First-principles data

Q: What does r2SCAN ΔSCF on r2SCAN+rVV10 geometries give for an S atom (in SH; bonded to H, and to 2 In of the surface) of the adsorbed product of the step OH* + H2S → SH* + H2O on hydroxylated bixbyite In₂O₃(111) surface with 3.4 bridging OH groups per nm² (surface coverage 0.56 nm⁻²) (remark: not checked against measurements; the product may have lower forms)?
A: The shift in S 2p3/2 core ionisation energy relative to sulfur attached to 2 H in H₂S gas is -3.74 eV, the S 2p3/2 XPS shift due to initial-state effects, relative to S with 2 bonded H neighbors in H₂S vapor is -1.03 eV and the final-state component ΔE_final of the S 2p3/2 shift from S bonded to 2 H in H₂S gas is -2.71 eV.

Q: What does r2SCAN ΔSCF on r2SCAN+rVV10 geometries give for an S atom (in ClOS; bonded to O and Cl, and to O of the surface) of reacted SOCl2 (split into ClOS (on O and Zr) and Cl (on Zr)) on bare monoclinic ZrO2(-111) (coverage 0.75 per nm²) (remark: not checked against measurements; other products may be lower; less sure, as electrons probably drifted into a level that the hole pulls down)?
A: The S 2p3/2 core-level binding energy shift ΔEB referenced to S coordinated by O and 2 Cl in the free SOCl₂ molecule is -1.96 eV and the screening contribution to the S 2p3/2 CLS with respect to S bonded to O and 2 Cl in SOCl₂(g) is -1.99 eV.

Task: estimate the HSE06 ΔSCF on r2SCAN+rVV10 geometries result for an S atom (in SH; bonded to H, and to Si of the surface) of reacted atomic S (turned into SH (with H from the slab, on Si)) on Si(111), with one H on each top Si atom (coverage 0.87 per nm²) (remark: not checked against measurements; other products may be lower).
Answer: shift in S 2p3/2 core ionisation energy relative to sulfur attached to 2 H in H₂S gas -2.98 eV